{"compound": "CaMnPdAs2", "space_group": "I-4m2", "method": "DFT-r2SCAN", "net spin moment [μB/atom]": 0.79}
{"compound": "TlBSe4", "space_group": "C2/c", "method": "r2SCAN+rVV10 shifted to the HSE06 gap", "refractive index at 589 nm for light polarized along a": 2.80, "nb(589 nm)": 3.00, "RI (λ = 589 nm, ⊥ ab plane)": 3.28}
{"compound": "SrAu2Ga", "space_group": "Pnma", "method": "DFT-r2SCAN", "computed band gap including spin-orbit coupling [eV]": 0.00}
{"compound": "Ba(O2)3", "space_group": "C2/c", "method": "r2SCAN shifted to the HSE06 gap", "static index of refraction (electronic only)": 2.73, "electronic dielectric constant": 7.43, "589 nm refractive index": 1.18, "birefringence in the long-wavelength limit": 1.707, "refractive-index anisotropy at 589 nm": 0.563, "direct absorption edge (α = 1 μm⁻¹) [eV]": 0.67}